Simulation summary

1. MoSn2 (space group I4/mcm, No. 140): LDA average DOS within approximately ±0.4 eV of the Fermi level 0.444 states/eV per atom
2. NbPt2 (space group Immm, No. 71): PBEsol+DMFT largest lasting magnetic moment of any d shell in the paramagnetic regime 0.092 Bohr magnetons, maximum short-time (τ = 0) d-shell moment 1.720 Bohr magnetons, quasiparticle mass renormalization 1.059